amorphous InGaZnO4 of low density (4.75 g/cm³), Ga atom (bonded to 5 O; 3.59 Å from the defect) at an O vacancy holding one H (charge +1; as H on metal; the missing O was bonded to 1 Ga and 3 Zn; nearest metals Ga at 1.7 Å, Zn at 2.0 Å, Zn at 2.3 Å, Zn at 2.6 Å and Ga at 3.8 Å); r²SCAN (remark: not checked against measurements; a learned potential made the glass; without the cell's charged background, about 0.2 eV higher per unit of positive charge; with the core hole its sign may differ); Ga 1s binding energy shift in the initial-state approximation, relative to the Ga mean in the pristine film -0.31 eV; initial-state Ga 1s core-level shift (CLS) from the same atom's binding energy in the pristine structure 0.16 eV
amorphous 5:1:6 indium-gallium-zinc oxide, Ga atom (bonded to 5 O; 3.75 Å from the defect) at an O vacancy holding two H (charge 0; as two H on metals; the missing O was bonded to 1 In and 3 Zn; nearest metals Zn at 1.9 Å, Zn at 1.9 Å, In at 2.1 Å, Zn at 2.2 Å and In at 3.6 Å); r²SCAN (remark: not checked against measurements; a learned potential made the glass; with the core hole its sign may differ); Ga 1s binding energy shift in the initial-state approximation, relative to the Ga mean in the pristine film 0.01 eV; initial-state Ga 1s core-level shift (CLS) from the same atom's binding energy in the pristine structure -0.03 eV
Ga2O3 with an amorphous structure, Ga atom (bonded to 4 O; 3.84 Å from the defect) at an O vacancy holding one H (charge -1; as H on metal; the missing O was bonded to 3 Ga; nearest metals Ga at 1.1 Å, Ga at 1.6 Å, Ga at 2.5 Å, Ga at 3.1 Å and Ga at 3.4 Å); r²SCAN (remark: not checked against measurements; a learned potential made the glass; metals trap two of the electrons, and in HSE06 such forms are almost never as stable as charge +1; without the cell's charged background, about 0.2 eV higher per unit of positive charge; with the core hole its sign may differ); Ga 1s binding energy shift in the initial-state approximation, relative to the Ga mean in the pristine film 0.15 eV; initial-state Ga 1s core-level shift (CLS) from the same atom's binding energy in the pristine structure 0.05 eV
amorphous In-Ga-Zn oxide (In:Ga:Zn = 1:3:2), Ga atom (with a share of the trapped electrons; neighbours O at 1.85, 1.91 and 1.99 Å; nearest metal Zn at 2.33 Å; 3.67 Å from the defect) at interstitial H (charge -1; as a hydroxyl; nearest metals Ga at 2.5 Å, Zn at 2.5 Å, Ga at 2.6 Å, In at 3.0 Å and Zn at 3.4 Å); r²SCAN (remark: not checked against measurements; a learned potential made the glass; metals trap two of the electrons, and in HSE06 such forms are almost never as stable as charge +1; without the cell's charged background, about 0.2 eV higher per unit of positive charge; with the core hole its sign may differ); Ga 1s binding energy shift in the initial-state approximation, relative to the Ga mean in the pristine film -0.50 eV; initial-state Ga 1s core-level shift (CLS) from the same atom's binding energy in the pristine structure -0.75 eV